DFT results

orthorhombic intermetallic Ca2Ir2Zn (Immm, no. 71), treated as non-magnetic
functional: r²SCAN
calculated density: 8.62 g cm⁻³
cohesive energy Ec: 4.47 eV per atom
N(EF): 0.728 per eV per atom

tetragonal calcium cobalt germanide (CaCo2Ge2) (I4/mmm, no. 139)
functional: r²SCAN+rVV10
calculated density: 6.39 g cm⁻³
ΔE vs. competing phases: -50 meV atom⁻¹
cohesive energy Ec: 4.47 eV per atom
N(EF): 0.33 per eV per atom

trigonal SrGaSiH (P3m1, no. 156)
functional: r²SCAN+rVV10
calculated density: 4.19 g cm⁻³
ΔE vs. competing phases: -21 meV atom⁻¹
cohesive energy Ec: 3.56 eV per atom

ThCr2Si2-type SrCo2Si2
functional: GGA-PBEsol
calculated density: 5.46 g cm⁻³
N(EF): 0.38 per eV per atom

rhombohedral Ba2AgO2Cl (R-3m, no. 166)
functional: r²SCAN+rVV10
calculated density: 4.87 g cm⁻³
ΔE vs. competing phases: 21 meV atom⁻¹
cohesive energy Ec: 4.72 eV per atom

monoclinic zinc tantalum oxide (Zn3Ta2O8) (C2/c, no. 15)
functional: r²SCAN
calculated density: 7.14 g cm⁻³
ΔE vs. competing phases: 0 meV atom⁻¹
cohesive energy Ec: 5.72 eV per atom

trigonal YSiI (P-3m1, no. 164)
functional: r²SCAN+rVV10
calculated density: 4.92 g cm⁻³
ΔE vs. competing phases: -13 meV atom⁻¹
cohesive energy Ec: 4.71 eV per atom
N(EF): 0.26 per eV per atom

hexagonal niobium diboride
functional: r²SCAN+rVV10
calculated density: 6.88 g cm⁻³
ΔE vs. competing phases: -72 meV atom⁻¹
cohesive energy Ec: 7.20 eV per atom
N(EF): 0.33 per eV per atom
expt.: density = 6.98 g/cm³ (hexagonal), cohesive energy = 7.05 eV per atom (hexagonal, atomization energy from thermochemical data at 298 K)

cubic Ga27SiAs26 (F-43m, no. 216)
functional: r²SCAN
calculated density: 5.22 g cm⁻³
ΔE vs. competing phases: 12 meV atom⁻¹
cohesive energy Ec: 3.31 eV per atom
N(EF): 0.13 per eV per atom

monoclinic yttrium tantalum oxide (YTa3O9) (P2_1/m, no. 11)
functional: r²SCAN
calculated density: 8.00 g cm⁻³
ΔE vs. competing phases: 1 meV atom⁻¹
cohesive energy Ec: 7.40 eV per atom

gallium nitride
functional: r²SCAN
calculated density: 6.09 g cm⁻³
ΔE vs. competing phases: -625 meV atom⁻¹
cohesive energy Ec: 4.44 eV per atom
expt.: density = 6.15 g/cm³ (298 K), cohesive energy = 4.64 eV per atom (wurtzite)

ScAu2Ga (Fm-3m)
functional: r²SCAN
calculated density: 11.93 g cm⁻³
cohesive energy Ec: 4.06 eV per atom
N(EF): 0.41 per eV per atom

trigonal yttrium aluminum chloride (YAlCl) (P-3m1, no. 164)
functional: r²SCAN+rVV10
calculated density: 3.36 g cm⁻³
ΔE vs. competing phases: 100 meV atom⁻¹
cohesive energy Ec: 4.55 eV per atom
N(EF): 0.30 per eV per atom

LaOs2B2 (Fddd)
functional: r²SCAN+rVV10
calculated density: 11.77 g cm⁻³
ΔE vs. competing phases: -62 meV atom⁻¹
cohesive energy Ec: 7.30 eV per atom
N(EF): 0.31 per eV per atom

YCu31 (Pm-3m), no spin
functional: r²SCAN
calculated density: 8.94 g cm⁻³
cohesive energy Ec: 3.88 eV per atom
N(EF): 0.319 per eV per atom